First-principles data

Q: What does HSE06 give for a B-on-Ge substitution (B$_{\mathrm{Ge}}$) in zinc-blende Si$_{0.5}$Ge$_{0.5}$ (an ordered alloy, in its lowest form at each charge) (remark: not checked against measurements)?
A: The one third of the trace of the isotropic elastic dipole tensor, Tr(P)/3, in the -1 charge state with the Fermi energy at the valence-band edge (positive if the defect expands the lattice) is -11.9 eV.

Q: What does transition-state theory on rev-vdW-DF2//r2SCAN+rVV10 give for tetrakis(dimethylamido)hafnium adsorbed on a full inhibitor layer of hexamethyldisilazane (bound by SiMe3(NHSiMe3) + H* → SiC3H9* + SiC3H11N; 2.5 per nm²) on OH-terminated amorphous HfO$_2$ (6.7 OH nm⁻²) (1.19 nm² cell, gas at 10 Pa) (remark: not checked against measurements; one patch of a glass that a learned potential made; with estimated vibrations)?
A: The log10 of the equilibrium fractional coverage by the intact molecule at 250 °C, ignoring reactions is -9.5.

Q: What does r2SCAN+rVV10//rev-vdW-DF2 give for the reaction cyclo[C(C(C)(CH2))CHCHC(CO)CHCH]* → cyclo[C(C(C)(CH2))CHCHCCHCH]* + CO* on Ru(10-11) (remark: not checked against measurements)?
A: The surface reaction energy ΔE, each adsorbate in its own cell is 0.17 eV.

Task: estimate the RPA@PBEsol on r2SCAN+rVV10 geometries result for a parallel bilayer of H-MoTe2 midway between AbA BcB and AbA CaC stacking (sites lettered from the bottom, anions in capitals) (remark: not checked against measurements; sensitive to the layer spacing, which this method didn't relax).
Answer: total energy referenced to the AbA BcB-stacked structure 19.84 meV per unit cell

Q: What does r2SCAN give for Cl segregant at the coincidence interface between Rh(111) and β-Si$_3$N$_4$(0001) (one solute atom per 1.56 nm², matched at 25:3 surface cells, rotated by 30°, Si3N4 strained by 2% and 2%) (remark: not checked against measurements; an idealized interface, with no sites tried inside the Si3N4; the host has moments that may be an artifact; may not be fully relaxed; includes a transfer of charge that parted faces wouldn't have)?
A: The ΔE$_{seg}$^s, bulk Rh substitutional site → Si$_3$N$_4$ fracture surface (negative if segregation is favored) is -4.79 eV.

Q: What does B2GP-PLYP-D3(BJ)//ωB97X-D3(BJ) give for the gas-phase dissociation GaMe2(hfac) → GaMe(hfac) + CH3 (hfac: hexafluoroacetylacetonato) (remark: not checked against measurements)?
A: The energy required to break the bond at T = 0 K is 3.00 eV.

Task: estimate the transition-state theory on HSE06-D3(BJ)//r2SCAN+rVV10 result for the reaction O-H* + HfCl4 → O-HfCl3* + HCl (first ligand exchange) on hydroxylated h-La$_2$O$_3$(0001) with 10.0 OH/nm² (1.20 nm² cell) (remark: r2SCAN+rVV10 missed its lab check on barriers; a higher saddle may lie on the way; a lower path may exist; other bonds change too; the saddle may be that of another motion).
Answer: log10 of the rate constant in s⁻¹ from the adsorbed state at 100 °C -14.7, log10 of the rate constant in s⁻¹ from the adsorbed state at 200 °C -8.9, log10 of the rate constant in s⁻¹ from the adsorbed state at 300 °C -5.1 and log10 of the rate constant in s⁻¹ from the adsorbed state at 400 °C -2.4

Q: What does ωB97M-V/SMD//B3LYP-D4 give for the HF$_2$⁻-induced splitting of the Si–Si linkage in Si(SiH$_3$)$_2$(OH)-SiH$_3$ (a molecular model of silicon) in water with NH$_4$⁺ present (3 further explicit waters, etchant at 1 mol/L, its parts already together, associative path) (remark: this method missed its lab check; the change with temperature is unreliable)?
A: The Δ‡G at 80 °C (greatest increase from the reactants or any preceding local minimum) is 97.0 kJ/mol and the common logarithm of the transition-state theory (TST) rate per bond per second with 1 molar pre-associated etchant at 80 °C is -1.5.

Q: What does r2SCAN+rVV10 give for H-adsorbed Rh(111) (θ = 12.1 H/nm², initially adsorbate-free surface) (0.75 nm² cell) (remark: from a provisional projection; its electronic state is in doubt; r2SCAN+rVV10's magnetism here may be an artefact)?
A: The mean hydrogen–rhodium ICOHP for added hydrogen bound to 3 rhodium atoms in a face-centered cubic hollow site is -1.63 eV and the mean ICOBI bond order of the H–Rh bonds of an fcc-site H adatom bonded to 3 Rh is 0.24.

Task: estimate the HSE06 ΔSCF result for an In atom (bonded to 5 O at 2.02 to 2.25 Å; 2.6 Å from the defect's centre; 1.0 Å into the amorphous InGaZnO4 from the interface) at an O vacancy with added H (charge +2; spin moment 1 μB; 1.4 Å into the amorphous InGaZnO4 from the interface) in a stack of all-amorphous SiO$_2$-on-InGaZnO$_4$ stack (remark: atoms' shifts narrowly missed their lab check; one small model of the interface; the mean of any spin-split line; includes a wider rearrangement of the stack; atoms move off their sites; the passivant doesn't stay bonded at the defect).
Answer: In 3d core-level shift relative to the same atom in the defect-free structure 0.27 eV

Task: estimate the r2SCAN+rVV10 result for wurtzite-structure GaN containing 33.3 at.% magnesium and 16.7 at.% niobium relative to total cations (stress-free, one quasi-random Ga24Mg16Nb8N48 cell).
Answer: crystallographic density 4.915 g/cm³, effective IR-active phonon frequency for E ⊥ c 515 1/cm and effective polar phonon frequency along the c axis 464 1/cm

Q: What does r2SCAN+rVV10 give for perovskite BaSnO3 ((001) film at -1% biaxial strain, space group P4/mmm) (remark: not checked against measurements; functionals give different space groups)?
A: The ⟨Ba–X⟩ bond length is 2.901 angstrom, the d$_{min}$ of Ba bonds is 2.885 angstrom, the ECN of Ba is 12.0, the maximum displacement of barium atoms from their ideal sites is 0.00 angstrom, the ⟨Sn–X⟩ bond length is 2.050 angstrom and the d$_{min}$ of Sn bonds is 2.040 angstrom.

Q: What does r2SCAN give for an O atom (neighbours Zn at 2.00 Å (which has 4 O), In at 2.10 Å (5 O), In at 2.11 Å (6 O), Zn at 2.13 Å (4 O); 2.59 Å from the defect) at an O vacancy (charge 0; the missing O was bonded to 2 In and 2 Zn; nearest metals In at 1.4 Å, Zn at 2.2 Å, Zn at 2.6 Å, Zn at 2.6 Å and In at 2.7 Å) in amorphous 5:1:6 indium-gallium-zinc oxide (remark: not checked against measurements; a learned potential made the glass; with the core hole its sign may differ)?
A: The initial-state O 1s binding energy relative to the average for oxygen in the defect-free film is 0.36 eV and the O 1s binding energy shift in the initial-state approximation, relative to the same atom without the defect is 0.32 eV.

Task: estimate the r2SCAN+rVV10 result for the reaction Si-H + H2O → Si-OH + H2 of one molecule with one Si-H bond in amorphous Si$_{36}$N$_{22}$C$_{28}$H$_{54}$ (SiCN:H, [H] = 39 at.%) (at one 1.49 Å bond picked as typical, with the attacked Si bonded to 1 H and 3 C, and the leaving H to 1 Si) (remark: the glass is a bond-switching model).
Answer: ΔZPE of the pre-reaction complex (vs. free molecule + bare glass) 0.07 eV, ZPE correction to the barrier measured from the separated reactants (free gas and empty glass) -0.04 eV and ΔE$_{ZPE}$ for the reaction of the free gas with the empty glass, with the by-product removed to the gas phase -0.15 eV

Q: What does ωB97M-V//r2SCAN+rVV10 give for an inhibitor layer of butanethiol (bound by BuSH + NH2* → C4H9S* + NH3) on amorphous Si$_2$N$_2$O (1.7 NH$_2$/nm², 3.4 OH/nm², 3.4 NH/nm²) (1.18 nm² cell) (remark: r2SCAN+rVV10 missed its lab check on layers' densities and losses; another form might fill its gaps; one patch of a glass that a learned potential made; the slab has a lower form; this layer may not form)?
A: The θ$_{sat}$, until sites run out or further molecules gain over 0.6 eV less than the first is 1.7 molecules per nm².

Q: What does r2SCAN give for a Ta–N defect pair (Ta$_{\mathrm{Zr}}$–N$_{\mathrm{O}}$) in monoclinic O$_2$Zr in No. 14 (charge 0, at a 4-fold site of O, C1 symmetry)?
A: The nitrogen–tantalum bond distance in the defect center is 1.981 angstrom and the total spin moment m$_{spin}$ is 0 μB.

Q: What does HSE06 on r2SCAN geometries give for an O atom (bonded to 2 Ga and 1 Zn; 2.89 Å from the defect) at an O vacancy holding one H (charge +1; as H on metal; the missing O was bonded to 1 In, 1 Ga and 2 Zn; nearest metals Ga at 1.8 Å, Zn at 1.9 Å, In at 2.4 Å, Zn at 2.6 Å and Ga at 3.6 Å) in amorphous 1:3:2 indium-gallium-zinc oxide (remark: such values missed their lab check; a learned potential made the glass)?
A: The C_Q (e²qQ/h) of ¹⁷O is 5.49 MHz.

Q: What does ωB97M-V without VV10//ωB97X-D3(BJ) give for gaseous Se2 (name: diselenium) (remark: not checked against measurements)?
A: The static isotropic electronic polarizability α$_{iso}$ is 8.44 Å^3.

Q: What does RPBE//rev-vdW-DF2 give for the reaction Mo((CH3)3CN)2Cl2(g) + 3/5 N2O(g) → Mo(s) + 8/5 CH3C(CH3)NH(g) + 8/5 CH3CN(g) + 3/10 O2(g) + 2 HCl(g) (remark: this method missed its lab check, putting depositions too far uphill)?
A: The reaction energy from total electronic energies is 3.11 eV, the reaction free energy at 200 °C with each gas at 1 bar is -0.25 eV, the reaction free energy at 300 °C with each gas at 1 bar is -0.87 eV and the reaction free energy at 400 °C with each gas at 1 bar is -1.48 eV.

Task: estimate the rev-vdW-DF2 result for an adlayer of NH2 on Si-terminated C49-TiSi2(021) (axes a < c < b) (1.36 nm² cell) (remark: the surface itself rearranges; lies above a mixture of thinner and denser layers in rev-vdW-DF2).
Answer: work function of the adsorbate-covered surface at 8.8 per nm² 2.79 eV and layer-averaged Bader charge of the adsorbates at a surface density of 8.8 nm⁻² -0.77 e

Task: estimate the B2GP-PLYP-D3(BJ)//ωB97X-D3(BJ) result for the gas-phase dissociation Si(NH2)(NMe2) → Si(NH2) + NMe2 (remark: not checked against measurements).
Answer: energy required to break the bond at T = 0 K 3.74 eV

Q: What does r2SCAN-D4/SMD//B3LYP-D4 with no outer waters give for the aqueous conversion of [Cd(C2H3O2)(H2O)6]⁺ (pentagonal bipyramidal, singlet, ligand bound by 1 carboxyl O) to [Cd(C2H3O2)(H2O)4]⁺ (octahedral, singlet, ligand bound by 2 carboxyl O) (balanced by liquid water; ligand, in any protonation state: acetate) (remark: not checked against measurements)?
A: The ΔG° at 25 °C is -12.2 kJ/mol.

Q: What does PBEsol on r2SCAN+rVV10 geometries give for perovskite-type LaScO$_3$ ((001) film at +2% biaxial strain, space group P21/m, pseudocubic axes a ≤ b) (remark: this method missed its lab check)?
A: The high-frequency dielectric constant along a is 4.97, the high-frequency dielectric constant along b is 5.12 and the ε$_∞$ (E ∥ c) is 5.12.

Q: What does a collision-limit estimate on r2SCAN-D4//PBE0-D3(BJ) give for the gas-phase reaction GaMe2(SH) → GaMe2 + SH (remark: not checked against measurements)?
A: The upper-limit estimate of log10(k$_∞$ / s⁻¹) at T = 200 °C is -23.0, the upper-limit estimate of log10(k$_∞$ / s⁻¹) at T = 300 °C is -16.0 and the upper-limit estimate of log10(k$_∞$ / s⁻¹) at T = 400 °C is -11.0.

Task: estimate the r2SCAN result for cubic Si in No. 227 (in tension along [110], other stresses relaxed) (remark: not checked against measurements).
Answer: engineering strain at the peak of the tensile stress–strain curve 25 %

Task: estimate the one-shot HSE06 on r2SCAN+rVV10 orbitals and geometries result for a substrate-free film of 8 cation planes cut parallel to (100) from a halite-type MgO crystal (Fm-3m) (at -2% biaxial strain, bare) (remark: not checked against measurements; the k-mesh can miss a band edge).
Answer: electron affinity E$_{vac}$ − E$_C$ (bulk E$_C$, avg. of both faces) -0.68 eV

Task: estimate the r2SCAN result for the hcp Ru(0001) / melt-quenched TaN (thickness ≈ 5 Å) / hcp Ru(0001) trilayer (the lowest in energy of 3 small samples, listed from the bottom up, close-packed rows parallel) (remark: this method missed its lab check; a learned potential made the glass).
Answer: W$_{sep}$,rigid at the weakest cut 4.33 J/m^2, work of separation after relaxation at the weakest rigid cleavage plane 1.66 J/m^2, W$_{sep}$ (rigid), lower Ru to TaN 5.22 J/m^2 and rigid-cut work of separation, TaN/upper Ru 4.93 J/m^2

Q: What does rev-vdW-DF2//r2SCAN+rVV10 give for the reaction BuSH → SBu* + H* (by S-H scission; BuSH = butanethiol) on bare W(110) slab (1.13 nm² cell) (remark: not checked against measurements)?
A: The ΔE$_r$ for forming the adsorbed products from the non-interacting reactants is -3.41 eV.

Q: What does r2SCAN on HSE06 geometries give for Mn on Si's site in 4H-SiC in P63mc (4H polytype, charge -1, spin 2, on the quasi-cubic site of Si, about Cs symmetry, nucleus: C with 3 Si at 1.83 to 1.87 Å and 1 Mn at 2.01 Å, 2.01 Å from the atom with the most spin)?
A: The local spin population from Voronoi analysis is -0.005 electrons.

Q: What does r2SCAN-D4//ωB97X-D3(BJ) give for gaseous CrCp (name: (cyclopentadienyl)chromium) (remark: not checked against measurements)?
A: The EA_v is 1.06 eV, the adiabatic electron affinity (AEA) is 1.11 eV and the E(neutral) − E(anion) at the anion's equilibrium geometry is 1.26 eV.

Task: estimate the a collision-limit estimate on PBE0-D3(BJ) result for the gas-phase reaction ScCl2(NHMe) → ScCl2 + NHMe (remark: not checked against measurements).
Answer: upper-limit estimate of log10(k$_∞$ / s⁻¹) at T = 200 °C -23.7, upper-limit estimate of log10(k$_∞$ / s⁻¹) at T = 300 °C -16.3 and upper-limit estimate of log10(k$_∞$ / s⁻¹) at T = 400 °C -11.1

Q: What does PBEsol give for Mg migration by the vacancy mechanism in θ-Al2O3 in C2/m (path: the lowest for long-range travel along one line, on Al's site, paired with a vacancy of Al, charge -4) (remark: a rival form or path lies close; the pair may not be bound; not checked against measurements)?
A: The activation volume for migration (positive when the barrier increases with pressure) is 8.3 Å^3, the ∂E$_m$/∂ε$_{biax}$ in the (001) plane, tensile strain positive is -256 meV/% and the change in migration barrier per unit tensile strain, uniaxial stress along [100] is -1 meV/%.